DFT results

We ran r²SCAN+rVV10 on single Au atom on free-standing monolayer 1H-MoTe<sub>2</sub> with one Te of the top layer substituted by O (adsorbed from above, 63-atom sheet supercell) and found that its top filled electronic level, measured from the vacuum level on the side where the atom sits is -4.92 eV and its E<sub>LUMO</sub> vs. vacuum level on the side with the atom is -4.41 eV.
When the reaction Al(CH3)Cl2* → Al(CH3)Cl* + Cl* on Rh(211) is calculated with harmonic transition-state theory on RPBE//rev-vdW-DF2, the log10 of the rate constant of the forward reaction in s⁻¹ at 200 °C is 11.8, the log10 of the rate constant of the forward reaction in s⁻¹ at 300 °C is 11.8, the log10 of the rate constant of the forward reaction in s⁻¹ at 400 °C is 11.9, the lg(k<sub>rev</sub>/s⁻¹) at 300 °C, site-normalised, unit coverages is 8.0 and the log10 of the reaction probability per incident gas molecule at 300 °C is 0.0.
When the aqueous conversion of [Ti(PO4)(OH)3(H2O)]²⁻ (distorted octahedral, singlet, ligand bound by 2 phosphoryl O) to [TiO(HPO4)(OH)2]²⁻ (square pyramidal, singlet, ligand bound by 2 phosphoryl O, protonated at phosphoryl O) (balanced by liquid water; ligand, in any protonation state: phosphate) is calculated with ωB97M-V/SMD//B3LYP-D4 with no outer waters (remark: not checked against measurements), the standard Gibbs free energy change at 25 °C is -1.7 kJ/mol.
When a top Mg atom (originally bonded to 5 O) on bare MgO(100) (1.41 nm² cell) is calculated with r²SCAN+rVV10, the Bader charge of the Mg atom is 1.74 e and the minimum Mg-surface bond length is 2.08 Å.
We ran B2GP-PLYP-D3(BJ)//ωB97X-D3(BJ) on the gas-phase dissociative electron attachment e⁻ + GeMe2(SiH3) → GeMe2 + SiH3⁻ (remark: not checked against measurements; a structure keeps a stray imaginary mode) and found that its E<sub>th</sub> (thermochemical, 0 K) is 0.71 eV.
We ran rev-vdW-DF2 on chd adsorbed on Si/Ti-terminated C54-TiSi2(131) (axes a < b < c) (chd: 1,3-cyclohexadiene) (remark: this method missed its lab check) and found that its chemisorption or physisorption energy (negative if bound) is -1.82 eV and its formation energy relative to CH<sub>4</sub>(g) and H<sub>2</sub>(g) is 4.73 eV.
When polar orthorhombic Hf<sub>0.5</sub>Zr<sub>0.5</sub>O<sub>2</sub> (space group 29) with a cation-site Ti fraction of 6.25% ((111) epitaxial film, biaxial strain of +1%, alloy modelled by one Hf<sub>15</sub>Zr<sub>15</sub>Ti<sub>2</sub>O<sub>64</sub> SQS, spatially uniform switching by oxygen transit through the metal planes, via Pbcm) is calculated with r²SCAN+rVV10 (remark: this method missed its lab check; real films switch at far lower fields), the theoretical intrinsic coercivity from the steepest slope of the polarization-reversal path, forward is 14.4 MV/cm and the backward intrinsic coercive field (maximum-slope estimate from the switching path) is 15.3 MV/cm.
When NH<sub>3</sub> adsorbate on Si(111) with a complete Si–F termination layer (molecular adsorbate, areal density 0.87 nm⁻²) is calculated with RPBE-D3//r²SCAN+rVV10 (remark: not checked against measurements; an idealized termination), the E<sub>slab</sub>+ads − E<sub>slab</sub> − E<sub>ads</sub>,free is -0.31 eV.
When N on O's site in alpha-quartz SiO2 [P3221] (in its lowest form at each charge) is calculated with HSE (remark: not checked against measurements), the (0/−) acceptor level above the valence band is 3.73 eV.
When Fe on the Hf site in monoclinic HfO<sub>2</sub> [P2<sub>1</sub>/c] (charge +1, spin 5/2, about C1 symmetry, nucleus: Hf with 7 O at 2.04 to 2.25 Å, 3.13 Å from the atom with the most spin) is calculated with PBEsol on HSE06 geometries (remark: not a gapped ground state in this method), the site spin magnetisation (Voronoi-cell integration) is 0.002 electrons.
We ran rev-vdW-DF2 on the reaction SiH2N(C(CH3)(NCH3))(CH3)* → Me-amd* + SiH2* on Si-terminated IrSi(011) (axes b < a < c) (Me-amd: N,N'-dimethylacetamidinate) (remark: this method missed its lab check) and found that its barrier height from the adsorbed reactant to the transition state is 0.52 eV.
We ran ωB97X-D3(BJ) on gaseous [(InI3)2]⁺ (doublet, rearranged, cation of: indium triiodide dimer) and found that its In–In interatomic distance is 3.473 Å and its minimum In-I distance is 2.566 Å.
When the reaction SiH2I2 → SiH2I* + I* on a-Si<sub>3</sub>N<sub>4</sub> with 4.3 NH<sub>2</sub>/nm² and 4.3 NH/nm² (1.16 nm² supercell) is calculated with r²SCAN+rVV10 (remark: one patch of a glass that a learned potential made; the slab has a lower form), the Bader partial charge on the reacting Si atom in the transition-state structure is 2.51 e and the Bader partial charge on the reacting I atom in the transition-state structure is -0.62 e.
We ran r²SCAN+rVV10 on the reaction O-H* + RuO4 → O-RuO3(OH)* on model ruthenium native oxide, disordered RuO<sub>2</sub> on Ru(0001), OH density 3.8 per nm² (1.57 nm² supercell) (remark: this method missed its lab check on barriers; a structure isn't fully relaxed; includes a rearrangement of the surface; its electronic state is in doubt; one patch of a glass that a learned potential made) and found that its surface reaction barrier starting from the adsorbed state is 0.71 eV.
We ran ωB97M(2)//PBE0-D3(BJ) on the gas-phase reaction Ti(NEtMe)(OMe)3 → TiH(OMe)3 + MeN=CHMe (remark: not checked against measurements) and found that its reaction enthalpy at 298 K is 168.0 kJ/mol.
We ran transition-state theory on optB88-vdW//r²SCAN+rVV10 on MoCl5 adsorbed on a full inhibitor layer of benzotriazole (bound by benzotriazole → C6H4N3* + ½ H2; 5.0 per nm²), less one molecule per cell, on pristine (100) surface of TiN (1.78 nm² supercell) (remark: not checked against measurements; it binds more strongly between the inhibitors; its electronic state is in doubt; the adsorbed precursor is ionized, so this holds only at about one per cell; with estimated vibrations) and found that its activation energy of non-dissociative desorption at 400 °C (Arrhenius) is 0.99 eV, its lg(k<sub>des</sub>/s⁻¹), molecular desorption, T = 250 °C is 7.3, its lg(k<sub>des</sub>/s⁻¹), molecular desorption, T = 400 °C is 9.5 and its lg(k<sub>des</sub>/s⁻¹), molecular desorption, T = 550 °C is 10.8.